{"compound": "AlN (aluminium nitride)", "system": "N vacancy neighboring Ge replacing Al, charge -3, spin 1/2, about Cs symmetry, nucleus: Al with 3 N at 1.91 to 1.92 Å and 1 Ge at 2.37 Å, 2.37 Å from the atom with the most spin", "method": "HSE", "remark": "the isotropic part lacks core polarization", "²⁷Al isotropic hyperfine coupling constant [MHz]": -22.5, "axial part b of the aluminum-27 hyperfine interaction (A∥ = A_iso + 2b) [MHz]": 1.33}
{"compound": "alpha-Al2O3", "space_group": "R-3c", "system": "C on O's site next to Si on Al's site, charge +1, spin 1, about C1 symmetry, nucleus: Al with 5 O at 1.84 to 1.98 Å and 1 C at 2.00 Å, 2.0 Å from the atom with the most spin", "method": "r2SCAN on HSE06 geometries", "remark": "the isotropic part lacks core polarization", "²⁷Al isotropic hyperfine coupling constant [MHz]": 16.1, "axial part b of the aluminum-27 hyperfine interaction (A∥ = A_iso + 2b) [MHz]": 4.76}